DFT results

crystal, case, theory, E(+1/0) - E_VBM [eV], E_CBM - E(+1/0) [eV], E(0/-1) - E_VBM [eV], E_CBM - E(0/-1) [eV]
double perovskite La2ZnPtO6, "nitrogen replacing oxygen (NO), 4e (0.26, 0.7, 0.05)", r²SCAN with HSE06 band edges, 1.13, 2.22, 1.64, 1.71